DFT results

According to rVV10, C2H9N11O8 [C2/c] has a lowest optical phonon at the zone centre (negative if imaginary) of -26.64 cm⁻¹.
At the PBEsol level, Ta2O5 [Pbam] shows a hole mass (harmonic mean over directions) of 4.904 m_e.
According to TASK, La2Ir4GaGe3 [P-4m2] (on the lattice of La2Ir4GaSi3) has a density of states within about 0.2 eV of the Fermi level of 0.520 states/eV per atom.
At the r2SCAN level, Ba2In7Sn [P-4m2] (-1% axial strain in the [110] direction) shows a volume of 30.5 Å³ per atom.
According to PBEsol, wurtzite-derived Zn2PN3 (-1.2% axial strain in the [100] direction) has a volume of 10.3 Å³ per atom.
According to PET-MAD-S 1.6 (machine-learned potential), Ba2MgHgAs4 [I-4m2] has a lowest optical phonon at the zone centre (negative if imaginary) of -225.1 cm⁻¹.
At the TM level, Nb4Mo8IrRh3 [Cm] (+3% biaxial strain in the (001) plane) shows a density of states within about 0.4 eV of the Fermi level of 1.113 states/eV per atom.
At the SCAN level, La2Li3AlGa4 [P-4m2] (remark: doubtful: it includes the strain energy of another functional's geometry) shows an energy of formation of -0.49 eV per atom.